According to r²SCAN+rVV10 with HSE06 band edges, P6/mmm TaB2(10-11) on Fm-3m KBr(110) (remark: this method failed a lab check: a barrier's change between two metals on one substrate) has a Schottky barrier Φ_n of 2.16 eV and a Schottky barrier Φ_p of 3.35 eV.
At the r²SCAN+rVV10 with HSE06 band edges level, the PtTe₂–1L MoTe₂ interface (remark: this method failed a lab check: a barrier's change between two contacts, against spectra) shows a Schottky barrier Φ_n of 0.577 eV and a Schottky barrier Φ_p of 0.799 eV.
At the r²SCAN+rVV10 with HSE06 band edges level, the NbRh₃ (100)/Ca₃Ti₂O₇ (100) contact (remark: this method failed a lab check: a barrier's change between two metals on one substrate) shows a Schottky barrier Φ_n of 0.260 eV and a Schottky barrier Φ_p of 3.77 eV.
At the r²SCAN+rVV10 with HSE06 band edges level, the Pt₂Ge₃ (100)/DyNiSb (110) contact (remark: this method failed a lab check: a barrier's change between two metals on one substrate; 4f levels left out) shows a Schottky barrier Φ_n of 0.247 eV and a Schottky barrier Φ_p of 0.185 eV.
At the r²SCAN+rVV10 with HSE06 band edges level, the Al (111)–1L WS₂ interface (remark: this method failed a lab check: a barrier's change between two contacts, against spectra) shows a Schottky barrier Φ_n of 0.527 eV and a Schottky barrier Φ_p of 1.54 eV.
At the r²SCAN+rVV10 with HSE06 band edges level, Pnma NiSi(011) on Fdd2 Ba3P4(010) (remark: this method failed a lab check: a barrier's change between two metals on one substrate) shows a Schottky barrier Φ_n of 0.573 eV and a Schottky barrier Φ_p of 0.497 eV.
At the r²SCAN+rVV10 with HSE06 band edges level, the TiAl₃ (101)/Y₂SiO₅ (111̄) contact (remark: this method failed a lab check: a barrier's change between two metals on one substrate) shows a Schottky barrier Φ_n of 1.96 eV and a Schottky barrier Φ_p of 4.60 eV.
According to r²SCAN with hybrid band edges, amorphous Al0.6Ta0.4O1.9 on GaN (remark: a learned potential made the glass; this method failed a lab check: barrier for electrons) has a conduction band step from GaN to Al₀.₆Ta₀.₄O₁.₉ of 2.06 eV.
At the r²SCAN+rVV10 with HSE06 band edges level, the YZn (111)/SnS₂ (0001) contact (remark: this method failed a lab check: a barrier's change between two metals on one substrate) shows a Schottky barrier Φ_n of 0.200 eV and a Schottky barrier Φ_p of 2.08 eV.
According to r²SCAN with HSE06 band edges, the Ir/InAs (110) metal-semiconductor junction (remark: this method failed a lab check: a barrier's change between two contacts on one III–V crystal; this method failed a lab check: a barrier's change between two nitrides or other such compounds on Si or Ge) has a Schottky barrier Φ_n of -0.568 eV and a Schottky barrier Φ_p of 0.818 eV.
According to r²SCAN+rVV10 with HSE06 band edges, Fd-3m Fe3O4(100) on F-43m InP(100), fit 2 (remark: this method failed a lab check: a barrier's change between two metals on one substrate) has a Schottky barrier Φ_n of 0.416 eV and a Schottky barrier Φ_p of 0.965 eV.
At the r²SCAN+rVV10 with HSE06 band edges level, the IrO₂ (100)/CaSO₄ (100) contact (remark: this method failed a lab check: a barrier's change between two metals on one substrate) shows a Schottky barrier Φ_n of 4.99 eV and a Schottky barrier Φ_p of 3.22 eV.
At the r²SCAN with HSE06 band edges level, the YAs/In₂AsP (001) metal-semiconductor junction (remark: this method failed a lab check: a barrier's change between two contacts on one III–V crystal; this method failed a lab check: a barrier's change between two nitrides or other such compounds on Si or Ge) shows a Schottky barrier Φ_n of 0.272 eV and a Schottky barrier Φ_p of 0.479 eV.
According to r²SCAN+rVV10 with HSE06 band edges, the Al (110)/BeS (110) contact (remark: this method failed a lab check: a barrier's change between two metals on one substrate) has a Schottky barrier Φ_n of 1.05 eV and a Schottky barrier Φ_p of 3.03 eV.
According to r²SCAN+rVV10 with HSE06 band edges, P63/mmc Ti2GaC(0001) on P63/mmc WS2(0001) (remark: this method failed a lab check: a barrier's change between two metals on one substrate) has a Schottky barrier Φ_n of 0.495 eV and a Schottky barrier Φ_p of 1.01 eV.
At the r²SCAN+rVV10 with HSE06 band edges level, the Mo (110)/YScO₃ (001) contact, fit 2 (remark: this method failed a lab check: a barrier's change between two metals on one substrate) shows a Schottky barrier Φ_n of 2.16 eV and a Schottky barrier Φ_p of 4.14 eV.